interstitial F at the Σ3 (112)[1-10] symmetric tilt grain boundary in fluorite CoSi2, GB solute coverage = 0.96 atoms nm⁻²
functional: GGA-PBEsol
remark: not checked against measurements
most-stable-site segregation energy, bulk CoSi2 same-site reference, negative when bound: -1.44 eV